Computed values

Formula, Space group, Method, Result
Ca1 Fe1 La1 Mo1 O6, P2_1, r²SCAN+U, "maximum longitudinal piezoelectric stress coefficient 0.77 C/m2; d_33,max 3.7 pC/N; maximum shear piezoelectric coefficient 7.1 pC/N; hydrostatic piezoelectric coefficient d_h 1.8 pC/N; lowest eigenvalue of the piezoelectric strain tensor d_3jk (field along polar axis 3) -1.3 pC/N; largest transverse piezoelectric stress coefficient e31,f of a film clamped in plane 0.52 C/m2"
AlNbO4 (aluminum niobate), Cmmm, HSE06, formation energy -2.86 eV/atom